* KRbAsOF5 [Imm2]: r2SCAN+D4 (remark: doubtful) directional harmonic mean hole mass ⟨1/m<sub>h</sub>*⟩⁻¹ 3.444 mₑ